Simulation summary

| Crystal | Case | Method | net Bader charge of the adsorbate [e] | Work function shift upon adsorption [eV] | Maximum harmonic vibrational wavenumber of the adsorbate [cm⁻¹] |
|---|---|---|---|---|---|
| NH2NH(ads) on PF3-precovered Mo(110) with a PF3 areal density of 3.6 × 10^14 cm⁻² | periodic surface cell of 1.12 square nanometres | rev-vdW-DF2 | -0.39 | -0.24 | 3351 |